First-principles data

When the aqueous cleavage of the Ge-Ge bond of Ge(OH)-Ge at a corner of a ten-atom cage cut from germanium and capped with H, as on a (111) face (a cluster model of germanium) by HF2⁻ (3 further explicit waters, etchant at 1 mol/L, associative path) is calculated with r2SCAN-D4/SMD//B3LYP-D4 (remark: this method missed its lab check; in ωB97M-V/SMD it lies below a neighboring minimum, so is no barrier from that side), the Gibbs energy ΔG of transition state 3 (involving 2 hydrogen transfers) at 25 °C referenced to the reactants at infinite separation is 112.5 kJ mol⁻¹ and the ΔG_TS4 relative to the sum of the isolated reactants (H transfer, T = 25 °C) is 110.4 kJ mol⁻¹. We ran PBE0-D3(BJ)/SMD//B3LYP-D4 on the oxidative attack of aqueous H2O2, accompanied by the H3O⁺ ion, on the Ge–Si bond of the Ge(SiH3)(OH)2-SiH3 cluster representing SiGe (3 additional explicit water molecules, 1 M preassociated etchant, stepwise oxidation) (remark: this method missed its lab check) and found that its Gibbs energy of the third transition state relative to the separated reactants (2 Ge-O bonds form, O-O breaks and 2 H transfers, 25 °C) is 55.3 kJ/mol. When the aqueous etch step in which H3PO4 breaks the Si-O bond of the Ti-silicate cluster SiF3-OTi(OH)3 (3 extra explicit H2O, [etchant] = 1 M, associative pathway) is calculated with ωB97M-V/SMD//B3LYP-D4 (remark: this method missed its lab check; the vibrations don't confirm a saddle; includes the metal's uptake of water; the metal may hold too few waters; forms with a further bridge, which can be much lower, were left out), the ΔG‡ for Si-O bond cleavage via TS3 measured from the separated reactants at 25 °C is 32.9 kJ mol⁻¹. When Ga–As bond cleavage in Ga(OH)2(H2O)-AsH2 (a cluster model of GaAs) by HF in aqueous solution (microsolvated with 1 extra explicit H₂O, c(etchant) = 1 mol L⁻¹, new group adds to the metal first) is calculated with r2SCAN-D4/SMD//B3LYP-D4 (remark: this method missed its lab check; in ωB97M-V/SMD it lies below a neighboring minimum, so is no barrier from that side; includes the metal's uptake of water; the metal may hold too few waters), the ΔG‡ for Ga-As bond cleavage via TS3 measured from the separated reactants at 25 °C is -7.3 kJ mol⁻¹. We ran LC-ωPBE-D3(BJ)/SMD//B3LYP-D4 on the reaction of the F⁻ anion with the silicon nitride model compound Si(NH2)2(OH)-NHSiH3 to break the Si–N bond under aqueous conditions (2 extra explicit H2O, [etchant] = 1 M, associative pathway) (remark: this method missed its lab check; in ωB97M-V/SMD it lies below a neighboring minimum, so is no barrier from that side) and found that its Gibbs free energy of TS3 (Si-N bond cleavage and H transfer) relative to the separated reactants at 25 °C is 68.1 kJ mol⁻¹. We ran ωB97M-V/C-PCM//B3LYP-D4 on the aqueous cleavage of the Si-As bond of SiH2(OH)-AsH2 (a cluster model of arsenic-doped silicon) by HF with H3O⁺ (1 M pre-complexed etchant, +3 explicit H2O, associative route) (remark: this method missed its lab check; in ωB97M-V/SMD it lies below a neighboring minimum, so is no barrier from that side) and found that its Gibbs energy ΔG of transition state 3 (hydrogen transfer step) with respect to infinitely separated reactants at 25 °C is 40.3 kJ mol⁻¹. When hydrolytic cleavage of the silicon–oxygen bond of the SiO2 model compound SiF3-OSiH3 by H3O⁺ in aqueous acid (1 explicit waters beyond the reactants, c(etchant) = 1 mol/L, associative) is calculated with ωB97M-V/C-PCM//B3LYP-D4 (remark: this method missed its lab check; in ωB97M-V/SMD it lies below a neighboring minimum, so is no barrier from that side; with so few waters the separated reactants lie too high, so the etchant seems too reactive), the ΔG‡ for Si-O bond cleavage via TS3 measured from the separated reactants at 25 °C is 82.8 kJ mol⁻¹. When the aqueous reaction Si(NH2)3-N(SiH3)2 + HF + H3PO4 (Si–N cleavage, silicon nitride cluster model) (1 M pre-complexed etchant, +3 explicit H2O, associative route) is calculated with r2SCAN-D4/SMD//B3LYP-D4 (remark: this method missed its lab check), the Gibbs free energy of TS3 (Si–O bond formation with H transfer) relative to the separated reactants at 25 °C is -62.8 kJ mol⁻¹ and the ΔG(separated reactants → adduct IM3) at 25 °C is -159.8 kJ mol⁻¹.